{"compound": "MnRuBr6", "space_group": "R-3", "method": "r2SCAN+U+rVV10", "mass per unit volume [g cm⁻³]": 5.19, "energy relative to competing phases [meV atom⁻¹]": 60, "density of states at the Fermi level [per eV per atom]": 0.56}
{"compound": "NiOsSb4", "space_group": "P2/m", "method": "r²SCAN", "formation enthalpy [eV per atom]": -0.09}
{"compound": "Cs2Co2O5", "space_group": "Cmc21", "method": "r2SCAN+U", "calculated band-gap energy [eV]": 1.69}
{"compound": "KSnAs", "space_group": "P63mc", "method": "r²SCAN", "net magnetization [μB per atom]": 0.00}
{"compound": "Bi4SnTe7", "space_group": "P-3m1", "method": "vdW-DF-cx", "calculated band-gap energy [eV]": 0.29}
{"compound": "ReMnGe3", "space_group": "P-4c2", "method": "r²SCAN", "highest magnetic moment on any atom [Bohr magnetons]": 2.70, "magnetisation μ0M [T]": 0.30, "magnitude of the spin polarization at the Fermi level [%]": 100, "min(E_non-FM) − EFM [meV per magnetic atom]": 141}
{"compound": "La2Pt", "space_group": "Pnma", "method": "r²SCAN", "formation enthalpy [eV per atom]": -0.90}
{"compound": "gallium(III) oxide (Ga2O3)", "space_group": "Pnma", "system": "no spin", "method": "GGA-PBE", "formation enthalpy [eV per atom]": -1.49, "measured": "Ga2O3 (β, monoclinic, C2/m): formation enthalpy -1089.1 kJ/mol, or -2.2576 eV/atom"}